Rh₃CeB₂ (P6/mmm), neutral Ce vacancy (VCe), 36 atoms per supercell, pure elements as reference by r²SCAN (remark: doubtful) → defect formation energy 3.11 eV
W2RhAl5 (P4/mmm), neutral Al-on-Rh antisite, 32-atom cell, from the pure elements by AM05 (remark: doubtful: it includes the strain energy of another functional's geometry) → defect formation energy -0.83 eV
PtSeTe (C2/m), neutral Pt vacancy (VPt) (next to 3 Se and 3 Te), 36 atoms per supercell, pure elements as reference by rVV10 → defect formation energy 1.74 eV
Ta₂SrNaO₆ (Cmmm), neutral H at an interstitial site (Hᵢ), 30 atoms per supercell, pure elements as reference by r²SCAN → defect formation energy 2.29 eV
Ca2BiTaO6 (R-3), neutral O vacancy, 30-atom cell, from the pure elements by GAM (remark: doubtful: it includes the strain energy of another functional's geometry) → defect formation energy 3.78 eV
Al₂CoFe₄ (R3̄m), neutral Fe on the Al site (FeAl), 28 atoms per supercell, pure elements as reference by r²SCAN (remark: doubtful) → defect formation energy 0.54 eV
Ni₂SrAs₂O₈ (R3̄), neutral O vacancy (VO) (4-fold site), 52 atoms per supercell, pure elements as reference by GGA-PBEsol → defect formation energy 1.82 eV
TaMo₂VS₈ (P6̄m2), neutral Ta on the Mo site (Ta_Mo), 36 atoms per supercell, pure elements as reference by HSE06+D3(BJ) (remark: doubtful: it includes the strain energy of another functional's geometry) → defect formation energy -0.85 eV
ScPd5Si (P4/mmm), neutral Pd vacancy (12-fold site), 28-atom cell, from the pure elements by r2SCAN+SOC (remark: doubtful: it includes the strain energy of another functional's geometry) → defect formation energy 1.99 eV
YbCu4Al8 (Immm), neutral Yb-on-Al antisite (14-fold site), 26-atom cell, from the pure elements by MACE-MPA-0 (machine-learned potential) → defect formation energy 0.40 eV
Ta₂FeBa₃O₉ (P3̄m1), neutral Fe on the Ta site (FeTa), 30 atoms per supercell, pure elements as reference by optB88-vdW (remark: doubtful: it includes the strain energy of another functional's geometry) → defect formation energy 5.73 eV
SnPdRhHf (F4̄3m), neutral Hf vacancy (VHf), 32 atoms per supercell, pure elements as reference by GGA-PBEsol → defect formation energy 2.15 eV
PbPd₂Sc (Fm3̄m), neutral Sc on the Pd site (ScPd), 32 atoms per supercell, pure elements as reference by rMS-RPBEl (remark: doubtful: it includes the strain energy of another functional's geometry) → defect formation energy 0.92 eV
Pd₃Te₈ (R3̄), neutral Pd on the Te site (PdTe) (4-fold site), Pd-rich case, periodic cell with 33 atoms by LDA (remark: doubtful: it includes the strain energy of another functional's geometry) → defect formation energy 0.76 eV
Sn₄Ag₃MgBa₂ (P4̄m2), neutral N at an interstitial site (Nᵢ), 30 atoms per supercell, pure elements as reference by PET-MAD-S 1.6 (machine-learned potential) → defect formation energy 0.60 eV
Zn₆MgSe₅Te₂ (R3m), neutral Se vacancy (VSe) (site 1 of 5), 42 atoms per supercell, pure elements as reference by HSE → defect formation energy 3.84 eV
In₄N₃As (P3m1), neutral In vacancy (VIn) (site 3 of 4), 32 atoms per supercell, pure elements as reference by r²SCAN (remark: doubtful) → defect formation energy 0.29 eV
CoTa₆C₃S₆ (C2/m), neutral Ta vacancy (VTa) (6-fold site), 32 atoms per supercell, pure elements as reference by PET-OMat-S (machine-learned potential) → defect formation energy 3.56 eV
Ba2In2O5 (Pmm2), neutral O vacancy (site 2 of 4), 36-atom cell, from the pure elements by HSE (remark: doubtful: it includes the strain energy of another functional's geometry) → defect formation energy 3.55 eV
RbYIn2Cl6 (R3), neutral H interstitial, 30-atom cell, from the pure elements by HSE (remark: doubtful: it includes the strain energy of another functional's geometry) → defect formation energy 1.74 eV
Rh3Bi2S2 (I213), neutral Bi interstitial, 28-atom cell, from the pure elements by HSE (remark: doubtful: it includes the strain energy of another functional's geometry) → defect formation energy 2.52 eV
Zn₄Mg₃O₇ (Imm2), neutral Zn vacancy (VZn) (site 1 of 2), 28 atoms per supercell, pure elements as reference by MACE-MPA-0 (machine-learned potential) → defect formation energy 4.78 eV
Pd₂Pt₅Nb (I4/mmm), neutral Nb on the Pd site (NbPd), 32 atoms per supercell, pure elements as reference by PET-OMat-S (machine-learned potential) → defect formation energy -1.96 eV
Rh₂MnZr (Fm3̄m), neutral Rh on the Zr site (RhZr), 32 atoms per supercell, pure elements as reference by r²SCAN → defect formation energy 2.53 eV
TaAs2 (C2/m), neutral P interstitial, 36-atom cell, As-rich by BEEF-vdW (remark: doubtful: it includes the strain energy of another functional's geometry) → defect formation energy 4.52 eV
Mo₃NbAs₆ (Cm), neutral As vacancy (VAs) (site 4 of 6), 30 atoms per supercell, pure elements as reference by r²SCAN → defect formation energy 2.96 eV
Rh₂BaP₂ (I4/mmm), neutral Rh on the P site (RhP), 25 atoms per supercell, pure elements as reference by r²SCAN → defect formation energy 1.37 eV
AlGa₃P₂Sb₂ (Cmm2), neutral Ga vacancy (VGa) (site 1 of 2), 32 atoms per supercell, pure elements as reference by HSE (remark: doubtful: it includes the strain energy of another functional's geometry) → defect formation energy 3.08 eV
Al₄ZnGeN₆ (Cm), neutral N vacancy (VN) (site 3 of 4), 36 atoms per supercell, pure elements as reference by r2SCAN+rVV10 (remark: doubtful: it includes the strain energy of another functional's geometry) → defect formation energy 4.39 eV
GaPtV₆ (Pm3̄), neutral vanadium vacancy (Vac_V), 32 atoms per supercell, pure elements as reference by MS-PBEl (remark: doubtful: it includes the strain energy of another functional's geometry) → defect formation energy 2.58 eV
AlGa₂In₃As₆ (Pmm2), neutral As vacancy (VAs) (site 2 of 4), 24 atoms per supercell, pure elements as reference by r2SCAN+SOC (remark: doubtful: it includes the strain energy of another functional's geometry) → defect formation energy 3.04 eV
Sn₂Pd₉Fe (P4/mmm), neutral Fe on the Sn site (FeSn), 24 atoms per supercell, pure elements as reference by MACE-MPA-0 (machine-learned potential) → defect formation energy 1.89 eV